Ca4Rh2Ag (I4/mmm); DFT-r2SCAN; elastic constant C11 90.9 GPa; elastic constant C12 38.4 GPa; elastic constant C13 27.7 GPa; elastic constant C33 93.6 GPa; elastic constant C44 16.5 GPa; elastic constant C66 28.3 GPa
BiAlO4 (#65); DFT-r2SCAN; elastic constant C44 131 GPa; elastic constant C55 76.0 GPa; elastic constant C66 48.9 GPa
Ba3PN (#26); r2SCAN+rVV10; elastic constant C11 66.1 GPa; elastic constant C12 29.1 GPa; elastic constant C13 40.5 GPa; elastic constant C22 32.0 GPa; elastic constant C23 20.3 GPa; elastic constant C33 40.4 GPa
Sr5SnTe6 (#12); r2SCAN+rVV10; elastic constant C44 32.9 GPa; elastic constant C55 32.9 GPa; elastic constant C66 23.9 GPa; elastic constant C15 -12.6 GPa; elastic constant C25 12.6 GPa; elastic constant C35 0.0 GPa
ScZrFeGe2 (#12); DFT-r2SCAN; elastic constant C46 3.4 GPa
LaMgAl (#74); DFT-r2SCAN; elastic constant C11 103 GPa; elastic constant C12 24.4 GPa; elastic constant C13 29.0 GPa; elastic constant C22 101 GPa; elastic constant C23 28.2 GPa; elastic constant C33 104 GPa
Nb2MoCr (P4/mmm); DFT-r2SCAN; elastic constant C11 337 GPa; elastic constant C12 104 GPa; elastic constant C13 96.5 GPa; elastic constant C33 312 GPa; elastic constant C44 38.0 GPa; elastic constant C66 49.6 GPa
Pr8B7Cl7 (#2); DFT-r2SCAN; elastic constant C45 0.0 GPa; elastic constant C46 0.0 GPa; elastic constant C56 -3.6 GPa
Nb5Ge (#65); DFT-r2SCAN; elastic constant C44 70.3 GPa; elastic constant C55 88.4 GPa; elastic constant C66 20.9 GPa
Ba3Bi2Se6 (C2/m); r2SCAN+rVV10; elastic constant C44 12.2 GPa; elastic constant C55 18.1 GPa; elastic constant C66 28.9 GPa; elastic constant C15 0.0 GPa; elastic constant C25 -1.9 GPa; elastic constant C35 -2.1 GPa
Dy2O2(SO4) (C2/c); DFT-r2SCAN; elastic constant C11 188 GPa; elastic constant C12 115 GPa; elastic constant C13 98.7 GPa; elastic constant C22 234 GPa; elastic constant C23 87.9 GPa; elastic constant C33 217 GPa
Na2BaSi2O6 (#4); DFT-r2SCAN; elastic constant C44 44.4 GPa; elastic constant C55 18.9 GPa; elastic constant C66 32.3 GPa; elastic constant C15 -1.1 GPa; elastic constant C25 -9.0 GPa; elastic constant C35 -0.9 GPa
Tl5I2Br3 (#12); r2SCAN+rVV10; elastic constant C46 -3.2 GPa
Pd6Au5Bi (#71); DFT-r2SCAN; elastic constant C44 65.2 GPa; elastic constant C55 34.7 GPa; elastic constant C66 63.1 GPa
Ag2Au2Zn7 (#12); DFT-r2SCAN; elastic constant C46 -4.1 GPa
LaSi5 (#12); DFT-r2SCAN; elastic constant C11 99.6 GPa; elastic constant C12 47.3 GPa; elastic constant C13 45.3 GPa; elastic constant C22 162 GPa; elastic constant C23 44.5 GPa; elastic constant C33 61.3 GPa
Sr2TaNbO6 (#225); DFT-r2SCAN; elastic constant C11 388 GPa; elastic constant C12 96.2 GPa; elastic constant C44 63.8 GPa
Ba3Bi2O6 (#2); DFT-r2SCAN; elastic constant C11 69.2 GPa; elastic constant C12 17.3 GPa; elastic constant C13 28.6 GPa; elastic constant C22 69.1 GPa; elastic constant C23 35.0 GPa; elastic constant C33 50.8 GPa
Ta4Nb4Pt (I4/mmm); DFT-r2SCAN; elastic constant C11 310 GPa; elastic constant C12 162 GPa; elastic constant C13 159 GPa; elastic constant C33 279 GPa; elastic constant C44 67.5 GPa; elastic constant C66 78.9 GPa
Sc2O3 (R-3); DFT-r2SCAN; elastic constant C11 333 GPa; elastic constant C12 125 GPa; elastic constant C13 73.8 GPa; elastic constant C33 211 GPa; elastic constant C44 70.4 GPa; elastic constant C14 6.1 GPa
Y2AgBi4 (#115); r2SCAN+rVV10; elastic constant C11 101 GPa; elastic constant C12 59.9 GPa; elastic constant C13 45.0 GPa; elastic constant C33 79.2 GPa; elastic constant C44 23.4 GPa; elastic constant C66 42.3 GPa
NiAuAs4 (P21/c); DFT-r2SCAN; elastic constant C46 0.8 GPa
EuPS3 (#14); DFT-r2SCAN; elastic constant C11 46.7 GPa; elastic constant C12 24.0 GPa; elastic constant C13 25.3 GPa; elastic constant C22 53.4 GPa; elastic constant C23 27.9 GPa; elastic constant C33 56.3 GPa
C7H12N2O3 (#2); r2SCAN+rVV10; elastic constant C11 22.6 GPa; elastic constant C12 10.5 GPa; elastic constant C13 9.5 GPa; elastic constant C22 23.2 GPa; elastic constant C23 12.5 GPa; elastic constant C33 23.9 GPa
Rh3PdGe2 (Pmc21); DFT-r2SCAN; elastic constant C44 63.9 GPa; elastic constant C55 94.8 GPa; elastic constant C66 62.7 GPa
TiAuGa (P63/mmc); DFT-r2SCAN; elastic constant C11 238 GPa; elastic constant C12 126 GPa; elastic constant C13 78.6 GPa; elastic constant C33 182 GPa; elastic constant C44 49.7 GPa
cubic perovskite AgNiF3; r2SCAN+U; elastic constant C11 189 GPa; elastic constant C12 60.2 GPa; elastic constant C44 24.8 GPa
BaLa5Bi6 (C2/m); r2SCAN+rVV10; elastic constant C11 75.7 GPa; elastic constant C12 27.2 GPa; elastic constant C13 39.8 GPa; elastic constant C22 76.7 GPa; elastic constant C23 39.8 GPa; elastic constant C33 63.4 GPa
Mn4(P4O13)(PO4)(P2O7) (#2); r2SCAN+U; elastic constant C11 120 GPa; elastic constant C12 57.4 GPa; elastic constant C13 41.1 GPa; elastic constant C22 110 GPa; elastic constant C23 42.2 GPa; elastic constant C33 163 GPa
Ti2Nb2Mo3 (C2/m); DFT-r2SCAN; elastic constant C11 258 GPa; elastic constant C12 173 GPa; elastic constant C13 128 GPa; elastic constant C22 260 GPa; elastic constant C23 142 GPa; elastic constant C33 304 GPa
Ti4GaCN2 (P63/mmc); DFT-r2SCAN; elastic constant C11 417 GPa; elastic constant C12 95.4 GPa; elastic constant C13 118 GPa; elastic constant C33 378 GPa; elastic constant C44 151 GPa
Zr2TiN (#71); DFT-r2SCAN; elastic constant C11 279 GPa; elastic constant C12 82.1 GPa; elastic constant C13 76.1 GPa; elastic constant C22 326 GPa; elastic constant C23 93.4 GPa; elastic constant C33 236 GPa